DFT results

LaZn2Al2 (space group I4/mmm, no. 139) by r²SCAN -> theoretical density 5.44 g cm⁻³, cohesive energy (E_coh) 3.32 eV atom⁻¹, DOS(EF) 0.30 per eV per atom
AcPaO4 (space group I4_1/amd, no. 141), spin polarisation off by r²SCAN -> theoretical density 9.79 g cm⁻³, cohesive energy (E_coh) 7.40 eV atom⁻¹
Li4Mg3GeAs2 (space group P3m1, no. 156) by r²SCAN -> theoretical density 2.94 g cm⁻³, energy above the convex hull of competing phases 23 meV/atom, cohesive energy (E_coh) 2.79 eV atom⁻¹
MgAg4Al3 (space group Im-3m, no. 229) by r²SCAN -> theoretical density 6.78 g cm⁻³, energy above the convex hull of competing phases 58 meV/atom, cohesive energy (E_coh) 3.04 eV atom⁻¹, DOS(EF) 0.28 per eV per atom